| Compound | Case | Method | Remark | Result |
|---|---|---|---|---|
| AlN(0001), with NH2 on three in four of the top Al atoms and NH3 on the rest, then modified (NH2 replaced by F: 1.0 per nm²) | recoil ejection of AlF from the surface, 1.00 nm² cell, 0 K, one simulation of a 15.69 eV kick along the outward normal to the whole AlF unit, which is anchored by 3 Al-N bonds and whose Al sits 2.52 Å below the top atom | r2SCAN molecular dynamics | may be off, as the trajectory didn't conserve energy well | outgoing polar angle θ_out of AlF(NH₂)₂ at the point of escape 23 degrees; in-plane COM kinetic energy of the outgoing AlF(NH₂)₂ as it escapes the surface 0.20 eV; internal kinetic energy of AlF(NH₂)₂ at the moment of escape 0.82 eV; slab kinetic energy at the moment of AlF(NH₂)₂ escape 2.52 eV; maximum atomic displacement in the slab as the AlF(NH₂)₂ clears the surface 1.42 Å |
| initially bare Al(110), then modified (added Br: 1.1 per nm²) | recoil ejection of Br from the surface, kick along the outward normal to the Br atom, which has 1 Br-Al bond to the surface and is outermost, 0.90 nm² cell at 0 K, one trajectory after a recoil of 3.392 eV | r2SCAN molecular dynamics | - | outgoing polar angle θ_out of BrAl at the point of escape 1 degrees; in-plane COM kinetic energy of the outgoing BrAl as it escapes the surface 0.00 eV; internal kinetic energy of BrAl at the moment of escape 0.71 eV; slab kinetic energy at the moment of BrAl escape 0.08 eV; maximum atomic displacement in the slab as the BrAl clears the surface 0.15 Å |